Computed values

HSE06 predicts that La6Co2Pd intermetallic (space group P-31m, No. 162) has a DOS near EF (about ±0.2 eV) of 0.722 states/eV per atom.